wurtzite AlN, Si_Al, charge 0, spin 1/2, about Cs symmetry, nucleus: Al with 4 N at 1.87 to 1.90 Å, 3.13 Å from the atom with the most spin, mean of 2 alike
functional: r²SCAN on HSE06 geometries
remark: this charge is never the stable one; the isotropic part lacks core polarization
a_iso(²⁷Al): 27.9 MHz
axial hyperfine coupling constant b of ²⁷Al with A∥ = a + 2b: 1.55 MHz

theta-Al2O3, H_i, charge 0, spin 1/2, about Cs symmetry, nucleus: Al with 6 O at 1.83 to 2.01 Å, 4.29 Å from the atom with the most spin
functional: PBEsol on HSE06 geometries
remark: this charge is never the stable one; the isotropic part lacks core polarization
a_iso(²⁷Al): 24.2 MHz
axial hyperfine coupling constant b of ²⁷Al with A∥ = a + 2b: 1.55 MHz